{"compound": "TiVO4", "space_group": "I-4m2", "system": "at 12 GPa", "method": "DFT (PBE)", "density of states within about 0.2 eV of the Fermi energy [states/eV per atom]": 0.457, "spin polarization ratio near the Fermi energy [%]": 90.31, "maximum atom-resolved spin moment [Bohr magnetons]": 1.027}
{"compound": "T-La2CuO4", "space_group": "I4/mmm", "method": "LAK", "density of states within about 0.2 eV of the Fermi energy [states/eV per atom]": 0.141}
{"compound": "trigonal Al2InBAs4", "space_group": "P3m1, #156", "method": "DFT (PBEsol)", "density of states within about 0.2 eV of the Fermi energy [states/eV per atom]": 0.044}
{"compound": "RuIrSi2", "space_group": "P21", "system": "on the lattice of RuNiSi2", "method": "DFT (PBEsol)", "density of states within about 0.2 eV of the Fermi energy [states/eV per atom]": 0.630}
{"compound": "trigonal AgLi", "space_group": "P3m1, #156", "system": "+1% [11-20] uniaxial strain", "method": "DFT (PBE)", "density of states within about 0.2 eV of the Fermi energy [states/eV per atom]": 0.342, "average electron speed at the Fermi level [10⁵ m/s]": 9.545}
{"compound": "rhombohedral TaZrC2", "space_group": "R-3m, #166", "system": "+2% [0001] uniaxial strain", "method": "DFT-LDA", "density of states within about 0.2 eV of the Fermi energy [states/eV per atom]": 0.288, "average electron speed at the Fermi level [10⁵ m/s]": 7.168, "strain energy E_s [meV atom⁻¹]": 6.193, "uniaxial stress (tension positive) [GPa]": 8.778}
{"compound": "L10 NiFe", "system": "ε_biax = -2% in the (001) plane", "method": "DFT (PBEsol)", "density of states within about 0.2 eV of the Fermi energy [states/eV per atom]": 0.646, "average electron speed at the Fermi level [10⁵ m/s]": 4.540, "spin polarization ratio near the Fermi energy [%]": -22.04, "maximum atom-resolved spin moment [Bohr magnetons]": 2.444, "mean in-plane stress σ_∥ (positive = tensile) [GPa]": -5.453, "experiment": "unstrained Fe0.5Ni0.5 (alloy, Fm-3m): ordered moment 2.54 μB (single crystal, for Fe, 300 K, disordered, neutron scattering)"}
{"compound": "hexagonal AgNi", "space_group": "P-6m2, #187", "method": "TPSS", "remark": "doubtful", "density of states within about 0.2 eV of the Fermi energy [states/eV per atom]": 0.941, "spin polarization ratio near the Fermi energy [%]": -50.55}
{"compound": "IrCuAl6", "space_group": "P-6m2", "system": "at 2.5 GPa", "method": "r2SCAN meta-GGA", "density of states within about 0.2 eV of the Fermi energy [states/eV per atom]": 0.296}
{"compound": "orthorhombic carborundum", "space_group": "Pmma, #51", "method": "DFT (PBE)", "density of states within about 0.2 eV of the Fermi energy [states/eV per atom]": 0.199, "average electron speed at the Fermi level [10⁵ m/s]": 7.955}
{"compound": "Hg2CrO4", "space_group": "I4/mmm", "method": "revPBE+U", "density of states within about 0.2 eV of the Fermi energy [states/eV per atom]": 0.315, "spin polarization ratio near the Fermi energy [%]": 57.66, "maximum atom-resolved spin moment [Bohr magnetons]": 1.891}
{"compound": "orthorhombic Ti3LiO4", "space_group": "Cmmm, #65", "method": "PBE+U", "density of states within about 0.2 eV of the Fermi energy [states/eV per atom]": 0.370}
{"compound": "Ag2Ga2Se3Te", "space_group": "P3m1", "method": "PBE+D3", "density of states within about 0.2 eV of the Fermi energy [states/eV per atom]": 0.469}
{"compound": "MgGe2SnSe5", "space_group": "P3m1", "method": "rev-vdW-DF2", "remark": "doubtful", "density of states within about 0.2 eV of the Fermi energy [states/eV per atom]": 0.215}
{"compound": "trigonal ReNbS2Se2", "space_group": "P3m1, #156", "method": "DFT-LDA", "density of states within about 0.2 eV of the Fermi energy [states/eV per atom]": 0.716}
{"compound": "LaRh2As2", "space_group": "P4/nmm", "method": "r2SCAN meta-GGA", "density of states within about 0.2 eV of the Fermi energy [states/eV per atom]": 0.638}
{"compound": "Ge4S4Te3Se", "system": "two-dimensional crystal", "method": "DFT-LDA", "density of states within about 0.2 eV of the Fermi energy [states/eV per atom]": 0.471}
{"compound": "trigonal PbVCSn", "space_group": "P3m1, #156", "method": "DFT (PBEsol)", "density of states within about 0.2 eV of the Fermi energy [states/eV per atom]": 0.798, "average electron speed at the Fermi level [10⁵ m/s]": 2.593, "spin polarization ratio near the Fermi energy [%]": 39.83, "maximum atom-resolved spin moment [Bohr magnetons]": 1.824}
{"compound": "rhombohedral ordered PtGe0.25Si0.75", "space_group": "R3, #146", "system": "in the Co4GeSi3 lattice", "method": "DFT (PBEsol)", "density of states within about 0.2 eV of the Fermi energy [states/eV per atom]": 0.246}
{"compound": "Zr3TiN4", "space_group": "R-3m", "method": "DFT (PBEsol)", "density of states within about 0.2 eV of the Fermi energy [states/eV per atom]": 0.329}
{"compound": "tetragonal Ag2LaLi", "space_group": "P4/mmm, #123", "method": "DFT (PBE)", "density of states within about 0.2 eV of the Fermi energy [states/eV per atom]": 0.689, "average electron speed at the Fermi level [10⁵ m/s]": 5.014, "VRH shear modulus G [GPa]": 15.32, "E_VRH [GPa]": 40.71, "elastic stiffness coefficient c11 [GPa]": 71.40, "elastic stiffness coefficient c12 [GPa]": 17.63}
{"compound": "rhombohedral cadmium germanium nitride", "space_group": "R3m, #160", "system": "at p = 12 GPa", "method": "DFT (PBEsol)", "remark": "doubtful", "density of states within about 0.2 eV of the Fermi energy [states/eV per atom]": 0.091}
{"compound": "TaNbCN", "space_group": "P3m1", "system": "+2.4% uniaxial strain along [0001]", "method": "DFT (PBEsol)", "density of states within about 0.2 eV of the Fermi energy [states/eV per atom]": 0.527, "average electron speed at the Fermi level [10⁵ m/s]": 3.733, "strain energy E_s [meV atom⁻¹]": 14.65, "uniaxial stress (tension positive) [GPa]": 17.76}
{"compound": "orthorhombic Si3GeSn2", "space_group": "Imm2, #44", "system": "ε_biax = -2% in the (001) plane", "method": "DFT (PBE)", "density of states within about 0.2 eV of the Fermi energy [states/eV per atom]": 0.151, "strain energy E_s [meV atom⁻¹]": 7.488, "mean in-plane stress σ_∥ (positive = tensile) [GPa]": -2.178}
{"compound": "monoclinic ordered Ta0.5Nb0.5N", "space_group": "Cm, #8", "method": "DFT (PBEsol)", "density of states within about 0.2 eV of the Fermi energy [states/eV per atom]": 0.254}
{"compound": "CsCl-type InPd", "method": "r2SCAN meta-GGA", "density of states within about 0.2 eV of the Fermi energy [states/eV per atom]": 0.314, "average electron speed at the Fermi level [10⁵ m/s]": 11.07}
{"compound": "Ag2CuIn", "space_group": "Pmm2", "method": "DFT (PBEsol)", "density of states within about 0.2 eV of the Fermi energy [states/eV per atom]": 0.309, "VRH shear modulus G [GPa]": 26.58, "E_VRH [GPa]": 73.89, "Hill-averaged Poisson ratio": 0.390, "longitudinal sound speed in the polycrystalline material [km/s]": 3.846, "isotropic aggregate V_S [km/s]": 1.635}
{"compound": "ZnGeO3", "space_group": "R3m", "method": "r²SCAN+D3(BJ)", "density of states within about 0.2 eV of the Fermi energy [states/eV per atom]": 0.128}
{"compound": "rutile tungsten(IV) oxide", "space_group": "P42/mnm, #136", "method": "LDA+U", "density of states within about 0.2 eV of the Fermi energy [states/eV per atom]": 0.246}
{"compound": "TiNbAlC", "space_group": "P-6m2", "system": "+1% uniaxial strain along [0001]", "method": "RPBE", "density of states within about 0.2 eV of the Fermi energy [states/eV per atom]": 0.343}
{"compound": "orthorhombic In3Mg", "space_group": "Cmmm, #65", "method": "revTPSS", "remark": "doubtful: the k-mesh, or the interpolation on it, may be too coarse", "density of states within about 0.2 eV of the Fermi energy [states/eV per atom]": 0.406, "average electron speed at the Fermi level [10⁵ m/s]": 10.13}
{"compound": "hexagonal WSnTe4", "space_group": "P-6m2, #187", "method": "rev-vdW-DF2", "remark": "doubtful: the k-mesh, or the interpolation on it, may be too coarse", "density of states within about 0.2 eV of the Fermi energy [states/eV per atom]": 0.390}